DFT results

Calculations on CaYIrO6 (P-31c) with r²SCAN yield a mean spins with what they induce (Ir) of 1.97 μB. Calculations on Fr₂MnPo₂ (#72) with r²SCAN yield a mean spins with what they induce (Mn) of 4.9 μB. With r²SCAN+U, we obtain for AgCoF₃ (#2) a mean spins with what they induce (Co) of 3 μB. Calculations on Li₂MnHfS₄ (#10) with r²SCAN yield a mean spins with what they induce (Mn) of 5 μB. Calculations on AlRuF₆ (#148) with r²SCAN yield a mean spins with what they induce (Ru) of 1 μB. Calculations on EuHfSi2O7 (C2) with r²SCAN+U yield a mean spins with what they induce (Eu) of 6.99 μB. Calculations on NbVNi₂ (#123) with r²SCAN (remark: With all its spins parallel, the crystal lies 17 meV per spin above this order in r2SCAN, which is far less than in the model. So its spins don't follow the model, and none of these values can be relied on) yield a mean spins with what they induce (V) of 1.18 μB. With r²SCAN+U, we obtain for GdCrTeO₆ (#163) a mean spins with what they induce (Gd) of 7 μB and a mean spins with what they induce (Cr) of 3 μB.